Simulation summary

- the reaction CCHCHCHO* + O* → CCHCHCO* + OH* on Ru(10-11): harmonic transition-state theory on optB88-vdW//rev-vdW-DF2 (remark: the same calculation in rev-vdW-DF2 missed its lab check on barriers) log10 of the forward reaction rate per site in s⁻¹ at unit coverages and 200 °C -1.7, log10 of the forward reaction rate per site in s⁻¹ at unit coverages and 300 °C 1.0, log10 of the forward reaction rate per site in s⁻¹ at unit coverages and 400 °C 2.8, log10 of the reverse rate constant in s⁻¹ at 300 °C, per site at unit coverages 2.4